Computed values

| formula | symmetry | system | method | remark | result |
|---|---|---|---|---|---|
| amorphous In-Ga-Zn oxide (In:Ga:Zn = 3:2:1) | - | O atom (bonded to 2 Ga and 1 Zn; 3.75 Å from the defect) at an O vacancy holding one H (charge +1; as H on metal; the missing O was bonded to 1 In, 1 Ga and 2 Zn; nearest metals Ga at 1.9 Å, Zn at 2.3 Å, In at 2.5 Å, Zn at 2.6 Å and Ga at 3.2 Å) | r²SCAN | such values missed their lab check; a learned potential made the glass; includes a lasting rearrangement of the glass | oxygen-17 quadrupolar coupling C_Q 5.40 MHz; η (EFG) 0.28 |
| the aqueous cleavage of the Si-N bond of Si(NHSiH3)2F-NHSiH3 (a cluster model of silicon nitride) by water (helped by H3PO4) | - | 3 further explicit waters, etchant at 1 mol/L, associative path | LC-ωPBE-D3(BJ)/SMD//B3LYP-D4 | this method missed its lab check | free energy of the hydrogen-transfer transition state TS2 with respect to the isolated reactants at 25 °C 29.5 kJ mol⁻¹; Gibbs free energy change from the separated reactants to the second intermediate, an adduct, at 25 °C 1.7 kJ mol⁻¹; ΔG‡ for H transfer via TS3 measured from the separated reactants at 25 °C 28.8 kJ mol⁻¹ |
| HfO4Zr | Cmmm, orthorhombic | substitutional Li impurity at the Hf site | HSE | this charge state isn't settled | shortest Li–O bond length, q = +1 1.87 Å; Δr(Li) from the lattice site, q = +1 0.70 Å; shortest Li–O bond length, q = 0 1.87 Å; Δr(Li) from the lattice site, q = 0 0.53 Å; shortest Li–O bond length, q = -3 2.15 Å; Δr(Li) from the lattice site, q = -3 0.07 Å |
| WO3 glass | - | reaction W-O + HCl → W-Cl + H-O of one molecule with one W-O bond, at one 1.7 Å bond picked for a low transition state, with the attacked W bonded to 4 O, and the leaving O to 1 W, before the molecule comes | r2SCAN+rVV10 | a learned potential made the glass; its cells are open ones, with large voids | Bader charge on W at the site of attack 2.91 e; partial charge (Bader) on the leaving O -0.82 e |
| 2D SnGeS2 (SnS prototype), top Ge+S, bottom Sn+S | - | nonpolar reference, at the polar phase's lattice | r²SCAN | not checked against measurements | total energy minus that of the polar form 663.65 meV per 4-atom cell |
| beta-Ga2O3 | C2/m, monoclinic | substitutional Li impurity at the Ga site complexed with a substitutional In impurity at the Ga site, charge -1, spin 1/2, on the Ga site with 4 O at a mean 1.84 Å and the Ga site with 6 O at a mean 2.00 Å, about C1 symmetry, nucleus: Ga with 6 O at 1.84 to 2.12 Å, 4.21 Å from the atom with the most spin | PBEsol on HSE06 geometries | the isotropic part lacks core polarization | isotropic hyperfine parameter a(⁶⁹Ga) -19.6 MHz; ⁶⁹Ga anisotropic hyperfine parameter b (A∥ = a + 2b) 0.77 MHz |
| α-Al2O3 | R-3c, rhombohedral | O interstitial complexed with a substitutional Ga impurity at the Al site, charge +1, spin 1/2, about C1 symmetry, nucleus: Al with 6 O at 1.76 to 1.96 Å, 1.77 Å from the atom with the most spin | HSE | - | quadrupole coupling constant CQ(²⁷Al) -11.1 MHz; quadrupole asymmetry parameter 0.26; atomic spin population (Voronoi partitioning) -0.004 electrons; Ns↑ − Ns↓ in the atom's PAW sphere -0.002 electrons; net p-electron spin within the atom's projector augmented-wave sphere -0.003 electrons |
| nickel at the Σ5 (310)[001] symmetric tilt grain boundary in fcc aluminum | - | one solute per 1.01 nm² of boundary area | RPBE | only its sign in r2SCAN was checked against measurements; may depend on the cell's size | Rice-Wang change in work of separation per solute atom, solute left in its as-cleaved position (negative if embrittling) 0.64 eV |
| amorphous Ga-Zn oxide (Ga:Zn = 1:5) | - | O atom (bonded to 1 Ga and 3 Zn; 2.83 Å from the defect) at an O vacancy holding one H (charge +1; as H on metal; the missing O was bonded to 1 Ga and 2 Zn; nearest metals Ga at 1.8 Å, Zn at 1.9 Å, Zn at 2.4 Å, Zn at 3.3 Å and Zn at 3.6 Å) | r²SCAN | not checked against measurements; a learned potential made the glass; without the cell's charged background, about 0.2 eV higher per unit of positive charge; with the core hole its sign may differ | initial-state O 1s binding energy relative to the average for oxygen in the defect-free film 0.39 eV; initial-state contribution to the O 1s binding energy shift, referenced to the same atom with no defect present 0.13 eV |
| amorphous In-Ga-O with In:Ga = 2:1 | - | O atom (bonded to 4 In; 3.71 Å from the defect) at an O vacancy holding one H (charge +1; as H on metal; the missing O was bonded to 2 In and 1 Ga; nearest metals Ga at 1.9 Å, In at 2.1 Å, In at 2.2 Å, In at 3.4 Å and In at 3.6 Å) | HSE06 on r2SCAN geometries | such values missed their lab check; a learned potential made the glass | oxygen-17 quadrupolar coupling C_Q 2.71 MHz |
| Pca2₁ ZrO2 with Sc on 6.25% and V on 6.25% of the cation sites | - | unstressed, a single quasi-random Zr28Sc2V2O64 supercell, uniform P reversal in which polar and spacer layers trade places | r2SCAN+rVV10 | - | average volume per cation in the transition-state structure 33.84 Å3; calculated band gap (at the transition state) 2.39 eV |
| B diffusion in bulk hcp Ru | - | - | RPBE | the same calculation in r2SCAN missed its lab check | migration energy of the B interstitial 1.67 eV |
| bixbyite In2O3 | Ia-3 | Pb on In's site, C2-symmetric In site, charge +1, no free-carrier scattering, 1e20 defects/cm³ | HSE06 (partly with r2SCAN force constants) + T-matrix and Boltzmann transport | the same calculation in r2SCAN missed its lab check on dopants that give free carriers; the defect's scattering is probably a little low | LTC at 300 K with a 20 nm boundary MFP 3.61 W/(m K); LTC at 300 K with a 100 nm boundary MFP 5.83 W/(m K); LTC at 300 K with a 1000 nm boundary MFP 9.56 W/(m K) |
| the reaction Si3H8* → SiH3SiH2SiH2* + H* on Si-terminated MnP-type RhSi(011) (axes b < a < c) precovered with 4.4 CH2CHCH2 per nm² | - | 1.58 nm² cell | rev-vdW-DF2 | not checked against measurements; a bond is so stretched that an adsorbate may be little more than its pieces; the layer rearranges into a higher form than its reference, and a lower one may exist | ΔE of reaction with adsorbates at infinite separation -1.40 eV |
| 4H-CSi | P63mc, hexagonal | substitutional P impurity at the C site complexed with a substitutional Cl impurity at the C site, 4H polytype, charge 0, Cs symmetry, local vibrational mode: the highest of 3, mainly a stretch of Si-P, in a phonon gap | r²SCAN | its lab check passed, but had no case like this | harmonic wavenumber ν̃ 678 1/cm |
| HfSiO4 | I41/amd | N on O's site next to N on O's site, charge +1, spin 1/2, about C1 symmetry | PBEsol on HSE06 geometries | a lower, rearranged state exists | total spin population on the Hf atoms 0.04 electrons; total spin population on the N atoms 0.78 electrons; total spin population on the O atoms 0.14 electrons; total spin population on the Si atoms 0.04 electrons |